| compound | case | functional | remark | shortest bond length O-Al [Å] | longest bond length O-Al [Å] | bond length O-Si (to the adsorbate) [Å] |
|---|---|---|---|---|---|---|
| bare α-Al2O3(0001) | surface O atom (bonded to 3 Al, and to Si of the adsorbate; 0.1 Å below the adsorbate-free surface's top heavy atom; one of 3 alike) beside reacted SiF2 (split into Si (on O) and 2 × F (on Al)), coverage 0.73 per nm² | r2SCAN+rVV10 | other products may be lower | 1.88 | 2.11 | 1.81 |